Simulation summary

With r²SCAN+rVV10 shifted to the HSE06 gap, we obtain for TaRb3Te2Se2 [Fmm2, orthorhombic] a long-wavelength index of refraction of 2.18, a clamped-ion dielectric permittivity ε(∞) of 4.77, a real part of the complex refractive index at 589 nm of 2.42, a long-wavelength refractive-index anisotropy of 0.071, a 589 nm birefringence of 0.179 and a lowest photon energy with direct absorption coefficient α_dir ≥ 1 μm⁻¹ of 2.43 eV.